Computed values

Task: estimate the r²SCAN result for cubic Cs$_3$CoF$_6$ in Fm$\bar{3}$m (remark: not the ground state).
Answer: magnetic moment 0.40 μ_B/atom

Q: What does r²SCAN give for Ga-site Sn (site 2 of 4) in rhombohedral GaAlN$_2$ in R3m (25% Sn) (remark: doubtful: the moment doesn't fit the electron count, so bands are partly filled on this k-mesh)?
A: The total spin moment per cell is 0.827 μ_B and the maximum local spin moment is 0.194 μ_B.